Computed values

Calculations on Rh_Ti in rutile titania [P42/mnm] (charge +1, spin 1, about Cs symmetry, nucleus: O with 1 Rh at 1.96 Å and 2 Ti at 1.96 to 2.00 Å, 1.96 Å from the atom with the most spin, mean of 4 alike) with HSE yield a ¹⁷O principal hyperfine coupling constant (smallest in magnitude) of 2.72 MHz, a principal component of A(¹⁷O) with the second-largest magnitude of 4.12 MHz, a ¹⁷O principal hyperfine coupling constant (largest in magnitude) of -20.4 MHz and a core-polarization contribution to the ¹⁷O isotropic hyperfine coupling constant of 5.62 MHz.
With HSE, we obtain for Al on Hf's site next to Ta on Hf's site in HfZrO4 [Pc] (polar orthorhombic phase, Hf and Zr in alternate (001) planes, charge +1, spin 1/2, about C1 symmetry, nucleus: O with 1 Al at 1.95 Å, 1 Zr at 2.37 Å and 1 Hf at 2.47 Å, with the most spin) a ¹⁷O principal hyperfine coupling constant (smallest in magnitude) of 71.0 MHz, a principal component of A(¹⁷O) with the second-largest magnitude of 71.4 MHz, a ¹⁷O principal hyperfine coupling constant (largest in magnitude) of -289 MHz and a core-polarization contribution to the ¹⁷O isotropic hyperfine coupling constant of 103 MHz.
Calculations on the Sc_Mg–Ti_Mg center in magnesia (MgO) (charge +1, spin 1, about C2v symmetry, nucleus: O with 6 Mg at 2.08 to 2.11 Å, 4.7 Å from the atom with the most spin, mean of 2 alike) with HSE yield a ¹⁷O principal hyperfine coupling constant (smallest in magnitude) of -0.31 MHz, a principal component of A(¹⁷O) with the second-largest magnitude of -0.31 MHz, a ¹⁷O principal hyperfine coupling constant (largest in magnitude) of -0.73 MHz and a core-polarization contribution to the ¹⁷O isotropic hyperfine coupling constant of 0.03 MHz.
With HSE, we obtain for the C_O–Ti_Zr center in monoclinic zirconium dioxide (charge -1, spin 1/2, on the O site with 4 Zr at a mean 2.21 Å, about C1 symmetry, nucleus: O with 3 Zr at 2.12 to 2.21 Å and 1 Ti at 2.32 Å, 2.57 Å from the atom with the most spin) (remark: this charge is never the stable one) a ¹⁷O principal hyperfine coupling constant (smallest in magnitude) of -13.3 MHz, a principal component of A(¹⁷O) with the second-largest magnitude of -13.8 MHz, a ¹⁷O principal hyperfine coupling constant (largest in magnitude) of -42.1 MHz and a core-polarization contribution to the ¹⁷O isotropic hyperfine coupling constant of 7.53 MHz.